O diffusion along the Σ7(321)[-111] STGB in fcc Ir by r2SCAN (remark: this method missed its lab check) → energy of substitutional O relative to the lowest-energy O configuration there 0.00 eV, relative stability of the O interstitial (energy above the lowest-energy O state there) 0.20 eV